GGA-PBEsol gives TiMo2Co (Imm2, no. 44) (spins 90° spiral) a density of electronic states g(E) within roughly 0.4 eV on either side of the Fermi level of 1.010 states/eV per atom, a highest spin moment of any atom of 1.007 μ_B and a relative energy vs. the run started with all spins parallel of -3.154 meV per Co atom.
GGA-PBEsol gives LaYO3 (P-6m2, no. 187) (-0.8% biaxial strain in the (0001) plane) a cell volume per atom of 20 Å^3/atom.
MACE-MPA-0 (machine-learned potential) predicts that Mg3Be4STe6 (R3m) has a VRH shear modulus G of 23.11 GPa, a VRH-averaged elastic modulus E of 60.67 GPa, a C11 of 89.27 GPa, a C12 of 34.85 GPa, a C13 of 31.43 GPa and a C33 of 112.8 GPa.
PET-MAD-S 1.6 (machine-learned potential) predicts that Sc2InS (R-3m, no. 166) (+1.5% uniaxial strain along [1-100]) has a cell volume per atom of 21 Å^3/atom.
PBEsol+SOC gives SrNiYTaO6 (F-43m, no. 216) (remark: doubtful) an effective mass of electrons of 0.74 mₑ.
GGA-PBEsol predicts that MgVF6 (C2/m, no. 12) (+1% biaxial strain in the (100) plane) has a cell volume per atom of 14 Å^3/atom.
r²SCAN+rVV10 predicts that Nb3MoSe2Te6 (P3m1, no. 156) has a density of electronic states g(E) within roughly 0.4 eV on either side of the Fermi level of 0.638 states/eV per atom.
HSE predicts that InGaAl2P4 (R3m) has a calculated band gap Eg of 1.9 eV.